First-principles data

When an V atom inserted into amorphous Ni55W45 (starting positions at the largest voids, after relaxation, mean over sites) is calculated with DFT-r2SCAN (remark: a learned potential made the glass), the Bader partial charge of vanadium at the transition state of the lowest-activation-energy hop is 0.85 e, the volume enclosed by the zero-flux surfaces around V at the lowest-barrier hop's saddle point is 9.9 Å^3, the local magnetic moment of V at the transition state of the lowest-barrier jump is 0 μ_B and the distance from V to its nearest atom at the easiest hop's saddle is 2.28 angstrom.

We ran DFT-r2SCAN on V migration by the vacancy mechanism in RuSi (space group Pm-3m) (on Ru's site, paired with a vacancy of Ru) and found that its QB(V, TS) from Bader charge analysis is 0.72 e, its local magnetic moment on V in the transition state is 0 μ_B, its relaxation volume at the saddle point is 1.9 Å^3, its minimum V-Si distance at the transition state is 2.44 angstrom and its minimum V-Ru distance at the transition state is 2.94 angstrom.